DFT results

Q: What does r2SCAN on HSE06 geometries give for a complex of a Ti-on-Al substitution and a C-on-N substitution (Ti_Al–C_N) in AlN (charge -1, spin 1/2, about Cs symmetry, nucleus: Al with 4 N at 1.85 to 1.90 Å, 3.14 Å from the atom with the most spin, mean of 2 alike) (remark: the isotropic part lacks core polarization)?
A: The isotropic component of the aluminum-27 hyperfine interaction is 9.75 MHz and the ²⁷Al dipolar hyperfine coupling b (A_∥ = a_iso + 2b) is 0.78 MHz.

Q: What does r2SCAN on HSE06 geometries give for Hf on Al's site next to a vacancy of Al in θ-Al2O3 (C2/m) (charge -1, spin 1/2, on the Al site with 4 O at a mean 1.77 Å and the Al site with 6 O at a mean 1.93 Å, about Cs symmetry, nucleus: Al with 4 O at 1.75 to 1.79 Å, 4.33 Å from the atom with the most spin, mean of 2 alike) (remark: the isotropic part lacks core polarization)?
A: The isotropic component of the aluminum-27 hyperfine interaction is 0.86 MHz and the ²⁷Al dipolar hyperfine coupling b (A_∥ = a_iso + 2b) is 0.38 MHz.